Calculated properties

Compound	Space group	Case	Theory	Result
Ba-Pd compound Ba5Pd6	Cmmm, orthorhombic	-	DFT (r2SCAN)	mass per unit volume 6.83 g/cm3; formation energy with respect to competing phases 38 meV/atom; cohesive energy 3.73 eV atom⁻¹; N(EF) 0.17 per eV per atom
Mo3Te2Se4	C2/c, monoclinic	temperature: 300	r2SCAN+rVV10	lattice thermal conductivity along [001] at room temperature obtained by solving the BTE with r2SCAN force constants 2.02 W/m·K